KCdBiCl6 (P312), neutral F interstitial, 27-atom cell by hybrid DFT (HSE06) -> maximum change in position of a host atom 2.803 Å
TiAg2Al9 (P4/mmm) by hybrid DFT (HSE06) -> near-Fermi-level density of states (DOS, window half-width ≈ 0.4 eV) 0.339 states/eV per atom